First-principles data

intermetallic Mg2Ga [No. 189] | HSE06 hybrid DFT | calculated band gap 0.00 eV